First-principles data

| compound | symmetry | theory | result |
|---|---|---|---|
| Li3CuO3 | P42/mnm | r2SCAN | EFG Vzz (Cu) -10.1 ×10²¹ V/m²; asymmetry parameter of the electric field gradient at Cu 0.10; Cu NQCC (absolute value) 53.8 MHz; highest nuclear quadrupole resonance frequency of copper 26.9 MHz |
| barium nickel rhodium germanide BaNiRhGe2 | I-4m2, no. 119 | r2SCAN | Ge NQCC (absolute value) 12.0 MHz; highest nuclear quadrupole resonance frequency of germanium 2.00 MHz |
| MnP2O7 | P6_3/m, no. 176 | r2SCAN+U | E_hull 9 meV per atom; density 3.10 g/cm^3 |
| barium tin telluride Ba2SnTe3 | C2/c, no. 15 | r2SCAN+rVV10 shifted to the HSE06 gap | calculated absorption onset relative to the band gap 0.10 eV; lowest photon energy with direct absorption coefficient α_dir ≥ 10 μm⁻¹ 2.42 eV; α_direct at λ = 589 nm 0.00 per μm; limiting efficiency of a 0.5-micrometre-thick solar cell based on the direct absorption spectrum 15.5 % |
| potassium sodium tin chloride KNa2Sn2Cl7 | Imm2, no. 44 | r2SCAN+rVV10 shifted to the HSE06 gap | zero-frequency electronic refractive index 1.97; ε∞ 3.87; 589 nm refractive index 2.14; optical birefringence (λ → ∞) 0.123; double refraction for 589 nm light 0.268; lowest photon energy with direct absorption coefficient α_dir ≥ 1 μm⁻¹ 2.50 eV |
| intermetallic Sc8RhGa2 | C2/m, no. 12 | r2SCAN | enthalpy of formation -0.45 eV atom⁻¹ |
| intermetallic Mg13Au2 | P-1, no. 2 | r2SCAN | gold 5d density of states at the Fermi energy per eV per gold atom 0.034 |
| barium copper zinc oxide Ba2CuZnO4 | P4/mmm, no. 123 | r2SCAN shifted to the HSE06 gap | RI at 589 nm (polarization ⊥ c) 2.58; refractive index along the c axis at 589 nm 2.10 |
| strontium iron silicide SrFe2Si2 | Fddd, no. 70 | r2SCAN | strontium 4d density of states at the Fermi energy per eV per strontium atom 0.19; iron 3d density of states at the Fermi energy per eV per iron atom 0.82; silicon 3p density of states at the Fermi energy per eV per silicon atom 0.11 |
| WMoS4 | P-6m2 | r2SCAN+rVV10 | B/G ratio 1.43; longitudinal sound velocity 4.28 km/s; transverse speed of sound 2.57 km/s; mean acoustic wave velocity 2.85 km/s; Debye temperature 323 K; κph,min 0.76 W m-1 K-1 |
| sodium manganese molybdenum fluoride NaMnMoF6 | P-31c, no. 163 | r2SCAN+U | site-resolved magnetic moment (Mn) 4.28 μB; site-resolved magnetic moment (Mo) 1.77 μB; site-resolved magnetic moment (F) 0.06 μB |
| intermetallic YTi2Pd9 | P4/mmm, no. 123 | r2SCAN | interband part of Im ε(ω) at a photon energy of 0.5 eV 4.8; interband part of Im ε(ω) at a photon energy of 0.75 eV 5.3; interband part of Im ε(ω) at a photon energy of 1 eV 17; interband part of Im ε(ω) at a photon energy of 1.25 eV 27; interband part of Im ε(ω) at a photon energy of 1.5 eV 44; interband part of Im ε(ω) at a photon energy of 2 eV 42 |